Computed values

At the DFT (PBEsol) level, a neutral Hf vacancy in Hf3ZrN (space group Pm-3m) (35-atom cell) shows a density of electronic states g(E) within roughly 0.4 eV on either side of the Fermi level of 0.905 states/eV per atom.
According to DFT (PBEsol), a neutral Ge-on-Ti antisite (8-fold site) in Zr5Ti5Ge6 (space group Amm2) (32-atom cell) has a density of electronic states g(E) within roughly 0.4 eV on either side of the Fermi level of 0.637 states/eV per atom.
At the HSE06 hybrid DFT level, Pd at the Al position (PdAl) in L12 Pt3Al (25% Pd) shows a density of electronic states g(E) within roughly 0.4 eV on either side of the Fermi level of 0.658 states/eV per atom.
At the r2SCAN+rVV10 level, Nb at the Co position (NbCo) in C15 TiCo2 (1 in 16) shows a density of electronic states g(E) within roughly 0.4 eV on either side of the Fermi level of 1.284 states/eV per atom.
According to HSE06 hybrid DFT, the neutral Zr self-interstitial (Zr_i) in magnesium zirconium nitride MgZr6N (space group P-1, No. 2) (24-atom cell) has a density of electronic states g(E) within roughly 0.4 eV on either side of the Fermi level of 0.711 states/eV per atom.
According to rMS-RPBEl, Zr8CN7 (space group P4/mmm, No. 123) has a density of electronic states g(E) within roughly 0.4 eV on either side of the Fermi level of 0.297 states/eV per atom.
According to PBEsol+SOC, Hf substituting for Pu in PuH3 (space group P63/mmc) (1 in 6) has a density of electronic states g(E) within roughly 0.4 eV on either side of the Fermi level of 0.969 states/eV per atom, a net μ_spin per cell of 22.96 Bohr magnetons, a highest spin moment of any atom of 4.519 Bohr magnetons and a magnitude of the largest atomic orbital magnetic moment of 2.599 Bohr magnetons.
According to HSE06 hybrid DFT, In at the Ga position (InGa) in Ni2GaGeO6 (space group R3, No. 146) (1 in 4) (remark: doubtful: the cells may be in different spin or electronic states, so their differences needn't come from the stated change) has a density of electronic states g(E) within roughly 0.4 eV on either side of the Fermi level of 0.072 states/eV per atom and a highest spin moment of any atom of 1.678 Bohr magnetons.
At the r2SCAN meta-GGA level, V substituting for Ti in Ti2Pt9In (space group P4/mmm) (1 in 4) shows a density of electronic states g(E) within roughly 0.4 eV on either side of the Fermi level of 0.489 states/eV per atom, a degree of spin polarisation around E_F of 20.43 % and a highest spin moment of any atom of 1.363 Bohr magnetons.
At the HSE06 hybrid DFT level, the neutral In self-interstitial (In_i) in La14InSn intermetallic (space group P4/mmm, No. 123) (32-atom cell) shows a density of electronic states g(E) within roughly 0.4 eV on either side of the Fermi level of 1.048 states/eV per atom.
At the DFT (PBEsol) level, ordered Ta0.25Nb0.75Pd2 (space group Immm, No. 71) (remark: doubtful: it relaxed to a cell whose proportions differ from the given one's by over 8%) shows a density of electronic states g(E) within roughly 0.4 eV on either side of the Fermi level of 0.637 states/eV per atom, a highest Γ-point phonon frequency of the simulation cell of 218.1 cm^-1 and an energy of mixing ΔE_mix (reference states: TaPd2 and NbPd2, both in space group I4/mmm) of 0.074 meV/atom.
At the DFT-LDA level, Pb at the As position (PbAs) (9-fold site) in yttrium ruthenium arsenide YRu6As4 (space group P-6m2, No. 187) (1 in 12) shows a density of electronic states g(E) within roughly 0.4 eV on either side of the Fermi level of 0.647 states/eV per atom.